First-principles data

Formula & Symmetry & Theory & Result \\
\hline
C12H16CaN12O16Rb2 & C2/m & r2SCAN+rVV10 & N 2p orbital occupancy per atom 4.0; barycentre of the filled part of the N 2p band referenced to the valence band edge E$_v$ -4.78 eV; H 1s orbital occupancy per atom 0.4; barycentre of the filled part of the H 1s band referenced to the valence band edge E$_v$ -7.09 eV \\
Zr3Ir2PtAl3 & P-62m & r2SCAN & Zr 4d orbital occupancy per atom 3.0; occupied Zr 4d band center relative to the Fermi level -2.76 eV; Ir 5d orbital occupancy per atom 8.0; occupied Ir 5d band center relative to the Fermi level -3.23 eV; Pt 5d orbital occupancy per atom 9.0; occupied Pt 5d band center relative to the Fermi level -4.40 eV \\
CdSb-type ZnSb & - & r2SCAN & Zn 3d orbital occupancy per atom 10; barycentre of the filled part of the Zn 3d band referenced to the valence band edge E$_v$ -7.69 eV; Sb 5s orbital occupancy per atom 1.8; barycentre of the filled part of the Sb 5s band referenced to the valence band edge E$_v$ -9.62 eV; Sb 5p orbital occupancy per atom 4.0; barycentre of the filled part of the Sb 5p band referenced to the valence band edge E$_v$ -3.03 eV \\
Sn$_2$Mg$_2$As$_3$P & C2 & r2SCAN+rVV10 & Sn 5s orbital occupancy per atom 1.3; barycentre of the filled part of the Sn 5s band referenced to the valence band edge E$_v$ -7.84 eV; Sn 5p orbital occupancy per atom 2.2; As 4s orbital occupancy per atom 1.7; barycentre of the filled part of the As 4s band referenced to the valence band edge E$_v$ -10.30 eV; As 4p orbital occupancy per atom 4.1 \\